Calculations on a Se-vacancy complex in diamond cubic Si (charge 0, spin 1, about C3v symmetry, nucleus: Si with 3 Si at 2.35 to 2.37 Å, with the most spin, mean of 3 alike) with HSE (remark: the ground state is unsure; the isotropic part lacks core polarization) yield a ²⁹Si A-tensor principal component of least magnitude of -217 MHz, a median-magnitude eigenvalue of A(²⁹Si) of -218 MHz and a silicon-29 hyperfine interaction along the principal axis of strongest coupling of -273 MHz. With HSE, we obtain for B on C's site next to O on C's site in 4H-SiC (P63mc) (4H polytype, charge 0, spin 1/2, on the hexagonal site of C and the quasi-cubic site of C, about Cs symmetry, nucleus: Si with 4 C at 1.88 to 1.89 Å, 2.91 Å from the atom with the most spin) (remark: the isotropic part lacks core polarization) a ²⁹Si A-tensor principal component of least magnitude of -19.8 MHz, a median-magnitude eigenvalue of A(²⁹Si) of -21.0 MHz and a silicon-29 hyperfine interaction along the principal axis of strongest coupling of -27.0 MHz. With HSE, we obtain for Al at the Si position complexed with C at the Si position in low quartz (SiO2) (charge +1, spin 1, about C1 symmetry, nucleus: Si with 4 O at 1.60 to 1.66 Å, 1.66 Å from the atom with the most spin) (remark: the isotropic part lacks core polarization) a ²⁹Si A-tensor principal component of least magnitude of 17.9 MHz, a median-magnitude eigenvalue of A(²⁹Si) of 18.9 MHz and a silicon-29 hyperfine interaction along the principal axis of strongest coupling of 19.4 MHz. Calculations on a Pt interstitial in β-Si3N4 (charge +1, spin 1/2, about Ci symmetry, nucleus: Si with 4 N at 1.73 to 1.74 Å, 5.65 Å from the atom with the most spin, mean of 2 alike) with HSE (remark: the isotropic part lacks core polarization) yield a ²⁹Si A-tensor principal component of least magnitude of -0.34 MHz, a median-magnitude eigenvalue of A(²⁹Si) of -0.41 MHz and a silicon-29 hyperfine interaction along the principal axis of strongest coupling of -0.91 MHz.